Computed values

Formula & Space group & System & Theory & Remark & Result \\
\hline
alpha-quartz SiO2 & P3221 & Sn on Si's site next to a vacancy of O, charge +1, spin 1/2, about C1 symmetry, nucleus: Si with 4 O at 1.58 to 1.81 Å, part of the defect, 4.13 Å from the atom with the most spin & r2SCAN on HSE06 geometries & this charge is never the stable one & spin density integrated over the atom's Voronoi cell 0.001 electrons \\
reaction AlH2(N(CH3)3)* → AlH2* + N(CH3)3* on Al-terminated θ-CuAl2(001) & - & - & RPBE//rev-vdW-DF2 & this method puts whole depositions too far uphill & reaction energy E$_{rxn}$, non-interacting separate adsorbates 0.23 eV \\
low-density a-InGaZnO$_4$ (ρ = 5.53 g/cm³) & - & In atom (bonded to 5 O at 2.07 to 2.20 Å), undefected host, quenched structure no. 8 & r2SCAN with semicore states & such values missed their lab check, which had only other elements; a learned potential made the glass & ¹¹⁵In quadrupolar coupling constant C_Q 59 MHz \\
monoclinic hafnium(IV) oxide & P2$_1$/c & bromine-on-oxygen substitution, charge +3, on the O site with 3 Hf at 2.04 to 2.14 Å, atom: Br with 2 O at 2.00 to 2.06 Å and 8 Hf at 2.55 to 3.51 Å, part of the defect & HSE06 ΔSCF on r2SCAN geometries & such values missed their lab check, which had only other elements & ΔE$_B$(Br 3d) relative to Br_O (q = +1) 2.35 eV \\
SiH$_2$OH* dissociation into SiH$_2$* and OH* on Ru(0001) & - & - & optB88-vdW//rev-vdW-DF2 & not checked against measurements; a bond is so stretched that an adsorbate may be little more than its pieces & reaction energy E$_{rxn}$, non-interacting separate adsorbates 0.61 eV \\
elementary step CHCH(O)CHC* + O* → CCHCH(C)O* + OH* on Ir(111) & - & - & rev-vdW-DF2 & a much lower path may exist & C-H bond length in the transition state (breaking bond) 1.32 Å; transition-state H–O distance for the bond being formed 1.28 Å; magnitude of the TS imaginary frequency with the slab atoms held fixed 1387 cm⁻¹; q$_{Bader}$(ads) at the TS -1.38 e; ΔZPE‡ (forward) -0.15 eV \\
surface reaction Co(TMEDA)Cl$_2$(ads) + Al(CH$_3$)$_2$(ads) → Co(TMEDA)Cl(ads) + Al(CH$_3$)$_2$Cl(ads) on CoAl(110) with Al/Co termination & - & tmeda: tetramethylethylenediamine & harmonic transition-state theory on optB88-vdW//rev-vdW-DF2 & the same calculation in rev-vdW-DF2 missed its lab check on barriers; only an estimate, as no saddle converged & log10 of the forward rate constant in s⁻¹ at 200 °C, per site at unit coverages 9.7; log10 of the forward rate constant in s⁻¹ at 300 °C, per site at unit coverages 9.8; log10 of the forward rate constant in s⁻¹ at 400 °C, per site at unit coverages 9.9; log10 of the backward rate constant in site⁻¹ s⁻¹ at 300 °C and unit coverages 4.0 \\
molybdenum (Mo) & Im-3m & substitutional Pt (Mo site) at the 1/2⟨111⟩ dislocation of screw character, dislocation with b = 1/2⟨111⟩ lying along ⟨111⟩, defect–image distance 8.1 Å along the line & DFT (PBEsol) & - & nearest-neighbor distance of Pt at the dislocation core 2.67 Å; q_Löwdin(Pt) at the dislocation core 0.32 e; distance from the dislocation core center to the most stable site 1.7 Å; ΔV/V (Voronoi) of its most favorable site in the clean core 3.3 % \\
α-aluminum(III) oxide & R-3c & carbon-on-aluminum substitution paired with a carbon-on-oxygen substitution, charge +3, C1 symmetry, local vibrational mode: the 3rd highest of 4, shared by the defect's C and C & PBEsol at r2SCAN's lattice & its lab check passed, but had no case like this; the structure may be metastable in r2SCAN & harmonic wavenumber 987 cm⁻¹ \\
e + WF$_4$(NH$_2$) → NH$_2$ + WF$_4$+ + 2e (dissociative ionization, gas phase) & - & - & B2GP-PLYP-D3(BJ)//ωB97X-D3(BJ) & not checked against measurements & reaction threshold energy from thermochemistry at 0 K 12.61 eV \\
Si(110) surface with all other sites capped by H & - & band of the Si-H stretch of SiH bonded to Ge and two Si (one mode per cell) at the reacting site after the step SiH2Cl* → SiH* + HCl(g) (at two bonded surface atoms (Ge-SiH2Cl and Ge-H)), cell area 1.3 nm² & r2SCAN+rVV10 & the product may have lower forms & harmonic wavenumber 2144 cm⁻¹; band position with Morse anharmonic correction 2064 cm⁻¹; harmonic band position after H → D exchange 1542 cm⁻¹ \\
amorphous In-Ga-Zn oxide (In:Ga:Zn = 2:1:1) & - & O atom (bonded to 3 In and 1 Zn at 1.96 to 2.42 Å), defect-free, quenched sample 6 & DFT (r2SCAN) & such values missed their lab check; a learned potential made the glass & ¹⁷O C_Q 3.23 MHz; quadrupolar asymmetry parameter η$_Q$ 0.70 \\